a-InGaZnO (In:Ga:Zn = 4:1:1), In atom (bonded to 6 O and 1 H; to 7 O without the defect; 2.45 Å from the defect) at interstitial H (charge -1; as H on metal; nearest metals In at 1.9 Å, In at 2.2 Å, In at 2.5 Å, In at 2.6 Å and Zn at 3.2 Å) | DFT-r2SCAN (remark: such values missed their lab check, which had only other elements; a learned potential made the glass; usually not the lowest form at this charge; includes a lasting rearrangement of the glass) | ¹¹⁵In NQCC (C_Q) -139 MHz | EFG tensor asymmetry 0.76
amorphous In-Zn oxide (In:Zn = 1:1), In atom (bonded to 5 O; 3.51 Å from the defect) at an O vacancy holding one H (charge +1; as H on metal; the missing O was bonded to 1 In and 3 Zn; nearest metals Zn at 1.7 Å, In at 2.2 Å, Zn at 2.4 Å, Zn at 2.5 Å and In at 3.3 Å) | HSE06 on r2SCAN geometries (remark: such values missed their lab check, which had only other elements; a learned potential made the glass) | ¹¹⁵In NQCC (C_Q) 174 MHz
a-InGaZnO (In:Ga:Zn = 2:1:1), In atom (bonded to 4 O and 1 H; to 5 O without the defect; 2.21 Å from the defect) at an O vacancy holding one H (charge +1; as H on metal; the missing O was bonded to 1 In, 1 Ga and 1 Zn; nearest metals Ga at 1.8 Å, In at 2.3 Å, Zn at 2.6 Å, Ga at 3.3 Å and Zn at 3.5 Å) | DFT-r2SCAN (remark: such values missed their lab check, which had only other elements; a learned potential made the glass) | ¹¹⁵In NQCC (C_Q) 321 MHz | EFG tensor asymmetry 0.20
InGaZnO4 (amorphous, low density, 5.24 g/cm³), In atom (with a share of the trapped electrons; neighbours O at 2.06, 2.14 and 2.17 Å; nearest metal In at 2.84 Å; 1.57 Å from the defect) at an O vacancy holding one H (charge -1; as H on metal; the missing O was bonded to 2 In and 1 Zn; nearest metals In at 1.6 Å, In at 1.8 Å, Zn at 2.2 Å, Zn at 2.6 Å and In at 3.4 Å) | DFT-r2SCAN (remark: such values missed their lab check, which had only other elements; a learned potential made the glass; metals trap two of the electrons, and in HSE06 such forms are almost never as stable as charge +1) | ¹¹⁵In NQCC (C_Q) 294 MHz | EFG tensor asymmetry 0.30